Simulation summary

[TPSS] Ag3Ir [Pm-3m]: near-Fermi-level density of states (DOS, window half-width ≈ 0.4 eV) = 0.749 states/eV per atom, mixing energy relative to Ir and Ag in the Fm-3m structure = 403.3 meV atom⁻¹
[PET-OMAD-S (machine-learned potential)] BaSr3Te4 [Pm-3m, no. 221]: G_VRH = 19.33 GPa, E_VRH = 48.75 GPa, Γ-point frequency of the computational cell's topmost phonon branch = 131.5 cm⁻¹, ΔE_mix vs. Fm-3m BaTe and Fm-3m SrTe = 17.99 meV atom⁻¹, Poisson's ratio (Hill) = 0.261, polycrystalline longitudinal sound velocity = 3.450 km/s